First-principles data

Calculations on SiF₂I₂ on tetragonal MoSi₂(112) with Si termination with rev-vdW-DF2 yield a maximum F-Si bond length within the adsorbate of 1.60 angstrom and a maximum Si-I bond length within the adsorbate of 2.44 angstrom.
Calculations on the reaction Al(acac)(CH3)* → Al(acac)* + CH3* on Al/Rh-terminated RhAl(110) (acac: acetylacetonate) with harmonic transition-state theory on rev-vdW-DF2 (remark: this method missed its lab check on barriers) yield a log10 of the forward rate coefficient in s⁻¹ at 200 °C of 2.7, a log10 of the forward rate coefficient in s⁻¹ at 300 °C of 4.8, a log10 of the forward rate coefficient in s⁻¹ at 400 °C of 6.4 and a log10 of the backward rate constant in site⁻¹ s⁻¹ at 300 °C and unit coverages of 5.7.
Calculations on gaseous MoO(Me-amd) (name: (N,N'-dimethylacetamidinato)oxomolybdenum) with CCSD(T)//ωB97X-D3(BJ) (remark: not checked against measurements; a ground state's spin is unsure; spin-contaminated) yield an adiabatic electron affinity (EA_a) of 0.37 eV and a vertical photodetachment energy of the anion of 0.39 eV.
Calculations on N/NiAl(110) with 13.0 N atoms nm⁻² adsorbed on the originally clean surface (periodic surface cell, 0.92 nm² in area) with r²SCAN+rVV10 (remark: a rebuilt layer, which a real surface needn't reach; from a provisional projection) yield a pre-modification mean ICOHP of the back bonds to Al that survive, at surface Ni that becomes bonded to 1 added N of -1.34 eV and a post-modification mean ICOHP of surviving back bonds to Al at surface Ni bonded to 1 added N of -1.26 eV.
With r²SCAN ΔSCF on r²SCAN+rVV10 geometries, we obtain for an O atom (bonded to H and C, and to Al of the surface) of intact adsorbed MeOH on amorphous Al2O3 with 7.2 F per nm² (coverage 0.90 per nm²) (remark: its lab check passed, but had no case like this; one small patch, and a learned potential made the glass; the surface is metastable, as it has a lower form) a binding energy E_b of the oxygen 1s level with respect to the vacuum level of the surface without adsorbates (calibrated to one measured line) of 541.44 eV, an O 1s chemical shift referenced to the substrate's own O 1s line of 3.72 eV, an initial-state term of ΔE_B(O 1s) relative to the substrate line of 2.42 eV and a relaxation contribution to the O 1s chemical shift with respect to the substrate peak of 1.30 eV.
Calculations on polar orthorhombic HfO₂ (space group Pca2₁) ((011) film, ε_biax = -3%, homogeneous ferroelectric switching, layer-swapping path (polar to spacer, spacer to polar)) with DFT (r2SCAN) (remark: not checked against measurements) yield an activation barrier for ferroelectric switching of 65.5 meV per formula unit and a P_s along c (ΔP/2) of 58.3 μC/cm².
With DFT (r2SCAN), we obtain for an O atom (bonded to 1 In, 1 Ga and 2 Zn; 2.92 Å from the defect) at an O vacancy holding one H (charge -1; as H on metal; the missing O was bonded to 2 In, 1 Ga and 1 Zn; nearest metals In at 1.6 Å, In at 2.0 Å, Zn at 2.2 Å, Ga at 3.3 Å and Ga at 3.4 Å) in am-InGaZnO₄ (remark: not checked against measurements; a learned potential made the glass; metals trap two of the electrons, and in HSE06 such forms are almost never as stable as charge +1; without the cell's charged background, about 0.2 eV higher per unit of positive charge; with the core hole its sign may differ) an initial-state contribution to the O 1s binding energy shift from the average over O atoms in the defect-free film of -0.04 eV and a ΔE_B(O 1s, initial state) with respect to the same site in the defect-free cell of -0.09 eV.
With harmonic transition-state theory on r²SCAN+rVV10//rev-vdW-DF2, we obtain for the reaction TiCpNCl* → TiCpCl* + N* on N/Ti-terminated TiN(100) (remark: the same calculation in rev-vdW-DF2 missed its lab check on barriers) a log10 of the forward rate coefficient in s⁻¹ at 200 °C of -15.7, a log10 of the forward rate coefficient in s⁻¹ at 300 °C of -10.7, a log10 of the forward rate coefficient in s⁻¹ at 400 °C of -7.2 and a log10 of the backward rate constant in site⁻¹ s⁻¹ at 300 °C and unit coverages of 11.1.
With RPBE-D3//r²SCAN+rVV10, we obtain for MoF₆ adsorbed on amorphous Si₃N₄ (NH₂: 4.3 nm⁻², NH: 4.3 nm⁻²) (coverage 0.86 per nm², reacted: split into MoF5 (on N) and F (on Si), 1 Mo-F bond opened) (remark: not checked against measurements; one small patch, and a learned potential made the glass; the surface is metastable, as it has a lower form; other products may be lower) a reactive chemisorption energy, gas-phase reference (negative = exothermic) of -3.14 eV.
With PBE0-D3(BJ) on r²SCAN+rVV10 geometries, we obtain for the reaction Si-H + H2 → Si-H + H2 of one molecule with one Si-H bond in hydrogenated amorphous silicon, with 10% H (modelled as H12Si108) (at one 1.5 Å bond picked as typical, with the attacked Si bonded to H at 1.50, Si at 2.33, Si at 2.35 and Si at 2.48 Å, and the leaving H to 1 Si) (remark: barely checked against measurements; a learned potential made the glass; other bonds change too; some cells of the glass have a lower form; probably about 0.2 eV too low, to judge by coupled cluster on molecules) an E_TS (vs. free gas + empty glass) of 2.35 eV.
Calculations on the reaction CC(O)CHCO* → OCCHCO* + C* on Co(0001) with r²SCAN+rVV10//rev-vdW-DF2 (remark: not checked against measurements) yield an energy change of the surface reaction, each species adsorbed on its own of 0.21 eV.
With transition-state theory on r²SCAN+rVV10, we obtain for tricarbonyl(2,3-dimethylbutadiene)ruthenium adsorbed on a full inhibitor layer of 3-hexyne (bound by hexyne → C6H9* + ½ H2; 2.7 per nm²), less one molecule per cell, on bare Cu(111) (1.48 nm² cell, gas at 10 Pa) (remark: not checked against measurements; with estimated vibrations) a log10(equilibrium coverage) of the molecularly adsorbed species at 250 °C, as a fraction of sites and with reactions neglected of -6.9.
With RPBE//r²SCAN+rVV10, we obtain for the reaction Mg(C2H5)* + Cl* → Mg vacancy + MgCl(C2H5)(g) at a top Mg atom (originally bonded to 5 Cl) on MgCl2(10-14) (1.56 nm² cell) (remark: not checked against measurements) an energy to desorb the etch product of 1.33 eV.
With r²SCAN+rVV10//rev-vdW-DF2, we obtain for the reaction Cu(hfac)* + H* → Cu* + Hhfac* on Al-terminated θ-CuAl2(001) (Hhfac: hexafluoroacetylacetone (enol), hfac: hexafluoroacetylacetonate) (remark: the same calculation in rev-vdW-DF2 missed its lab check; a lower path, on which other bonds change too, may exist) an activation barrier from reactants adsorbed at infinite separation of 1.63 eV.
Calculations on NH₂ adsorption on Si(100)-2×1 with a single F on each atom of every dimer (molecular adsorption, coverage 0.85 nm⁻²) with r²SCAN+rVV10 (remark: at best metastable, as a reacted form is lower in r2SCAN+rVV10; a bond of the surface opens) yield an adsorption-induced vacuum level shift of -0.61 eV and an absolute Hirshfeld spin moment of the adsorbate of 0.14 Bohr magnetons.
Calculations on interstitial hydrogen in amorphous indium gallium zinc oxide (In:Ga:Zn = 5:1:6) (q = -1, d(H–Zn) = 1.62 Å, d(H–In) = 2.04 Å, d_min(H···O) = 2.71 Å) with DFT (r2SCAN) (remark: a learned potential made the glass; this method's wavenumbers just missed their lab check) yield a largest harmonic wavenumber of the hydrogen vibrations of 1608 cm-1 and a Q_B(H) of -0.46 e.
With DFT (r2SCAN), we obtain for the (112̄2) twin boundary of WC-structured MoP (remark: not checked against measurements) a work of separation, W_sep of 3.20 J m⁻².
Calculations on Σ3 [11̄0] asymmetric tilt grain boundary with (11 11 1̄)/(115) boundary planes in fcc Ir with RPBE (remark: the same calculation in r2SCAN missed its lab check) yield a σ_GB (grain boundary energy) of 1.070 J m⁻².
With DFT (r2SCAN), we obtain for polar orthorhombic Hf₀.₅Zr₀.₅O₂ (space group Pca2_1) with 3.12% of the cations replaced by Gd and 1.56% of the anions replaced by F (fully relaxed, one Zr₁₆Hf₁₅GdO₆₃F special quasirandom structure (SQS), single-domain, x_1 along the long axis and x_3 along P, with P referenced to fluorite) (remark: not checked against measurements) a piezoelectric tensor component e33 of -1.38 C m⁻², a piezoelectric tensor component e31 of -1.86 C m⁻², a piezoelectric tensor component e32 of -1.65 C m⁻², a piezoelectric tensor component e15 of -0.30 C m⁻² and a piezoelectric tensor component e24 of 0.68 C m⁻².
With LAK, we obtain for interstitial O in a stack of orthorhombic Hf0.5Zr0.5O2 between TiN(111) electrodes (distance to the outermost electrode plane 1.4 Å, interface 1, sheet density 6.3×10¹³ cm⁻²) (remark: one site in one model; the oxide holds a little charge at the Fermi level; only its sign was checked against measurements) a change in the barrier to electrons at the gate electrode (positive when the effective work function goes up) of -0.02 eV.
Calculations on a free pair of neutral vanadium and indium atoms (lowest-energy state found, with respect to the isolated atoms) with scalar-relativistic CCSD(T) (remark: not checked against measurements) yield an interaction energy at a separation of 0.7 Å of 589.6 eV, an interaction energy at a separation of 0.8 Å of 356.4 eV, an interaction energy at a separation of 0.9 Å of 227.0 eV, an interaction energy at a separation of 1 Å of 149.7 eV, an interaction energy at a separation of 1.1 Å of 100.8 eV and an interaction energy at a separation of 1.2 Å of 68.28 eV.
Calculations on the reaction RhO(CH2CHCH2)* → RhO* + CH2CHCH2* on Rh(111) with harmonic transition-state theory on r²SCAN+rVV10//rev-vdW-DF2 (remark: the same calculation in rev-vdW-DF2 missed its lab check on barriers; the slab's lower magnetic state isn't used) yield a log10 of the forward rate coefficient in s⁻¹ at 200 °C of 5.8, a log10 of the forward rate coefficient in s⁻¹ at 300 °C of 7.0, a log10 of the forward rate coefficient in s⁻¹ at 400 °C of 7.8 and a log10 of the backward rate constant in site⁻¹ s⁻¹ at 300 °C and unit coverages of 10.2.
With ωB97M-V//r²SCAN+rVV10, we obtain for bis(cyclopentadienyl)ruthenium adsorbed on a full inhibitor layer of (dimethylamino)trimethylsilane (bound by SiMe3(NMe2) + H* → SiC3H9* + C2H7N; 2.8 per nm²) on amorphous SiO₂ with 4.1 OH/nm² (1.45 nm² of surface per supercell) (remark: not checked against measurements; one patch of a glass that a learned potential made; the slab has a lower form) a molecular adsorption energy (negative if bound) of -0.65 eV.
With HISS, we obtain for regular network Ga-O bond near the interface of a-InGa₃Zn₂O₈ with an a-HfO₂ overlayer (2.2 Å into the amorphous InGa3Zn2O8 from interface 1, total charge 0, reaction: Ga-O + H2 → Ga-H + H-O) (remark: one path at one site in one model; the bonds that change differ from those named; not checked against measurements) an energy change from the isolated neutral site and gaseous H₂ to the initial state of 0.34 eV, a TS energy referenced to the separated reactants, neutral site and gas-phase H₂ of 1.73 eV and an E_FS relative to neutral site + H₂(g) of 0.14 eV.
Calculations on an O atom (bonded to 1 In and 2 Zn at 1.92 to 2.12 Å) in In-Ga-Zn oxide (amorphous, 3:1:2 metal atomic ratio) (quenched sample no. 3, free of defects) with LAK on r²SCAN geometries (remark: such values missed their lab check; a learned potential made the glass) yield a ¹⁷O quadrupole coupling constant (C_Q) of 2.41 MHz.
Calculations on RbCu₄S₃ in P4/mmm, No. 123 (structure optimized with r2SCAN) with hybrid DFT (HSE06) yield a specific Sharvin conductance, (001) plane of 0.0860 ×10¹⁵ S/m², a specific Sharvin conductance, (100) plane of 0.300 ×10¹⁵ S/m², a specific Sharvin conductance, (110) plane of 0.288 ×10¹⁵ S/m², a specific Sharvin conductance, (101) plane of 0.288 ×10¹⁵ S/m² and a specific Sharvin conductance, (111) plane of 0.282 ×10¹⁵ S/m².
With r²SCAN+rVV10 with HSE06 band edges, we obtain for N in an interstitial position in GeAsSe in Pnna, No. 52 (remark: a lower state may be missing; such peaks were too low in GaN) a luminescence band maximum for radiative capture of a hole by the defect with charge -1 of 1.20 eV.
Calculations on O diffusing interstitially in V in Im3̄m, No. 229 (O₂ atmosphere at 1 bar, treated as a dilute solid solution with no compound precipitation) with r²SCAN+rVV10 + harmonic transition-state theory on rescaled r²SCAN geometries and vibrations (remark: the same calculation in r2SCAN missed its lab check on diffusivities; run without spin, though r2SCAN would give the crystal moments; beyond the dilute limit, so only a formal value) yield a log10 permeability in atoms/(m·s) at 100 °C of 65.9, a log10 permeability in atoms/(m·s) at 400 °C of 44.5 and a log10 permeability in atoms/(m·s) at 800 °C of 34.6.
With DFT (r2SCAN), we obtain for an O atom (bonded to 4 In at 2.15 to 2.24 Å) in amorphous oxide of In and Zn in the atomic ratio 5:1 (quenched sample no. 1, free of defects) (remark: such values missed their lab check; a learned potential made the glass) a ¹⁷O quadrupole coupling constant (C_Q) of 2.94 MHz and an EFG asymmetry parameter η of 0.09.
Calculations on aqueous C3H8NO2⁺ (singlet, protonated at amine N and carboxyl O; ligand, in any protonation state: β-alaninate) with ωB97M-V/SMD//B3LYP-D4 with no outer waters yield a minimum donor-atom IAO partial charge of -0.60 e and a net atomic charge of the most positive H from IAO population analysis of 0.432 e.
With ωB97M-V//ωB97X-D3(BJ), we obtain for the gas-phase dissociative electron attachment e⁻ + SiCl3(NEtMe) → SiCl3 + NEtMe⁻ (remark: not checked against measurements) a thermodynamic threshold energy at 0 K of 3.63 eV.
Calculations on In-substituted wurtzite GaN (8.33% cation-site substitution) ((0001) film, +3% biaxial strain, one Ga₄₄In₄N₄₈ SQS) with r²SCAN+rVV10 yield a mean Bader charge on Ga atoms of 1.65 e, a mean Bader charge on In atoms of 1.57 e and a mean Bader charge on N atoms of -1.64 e.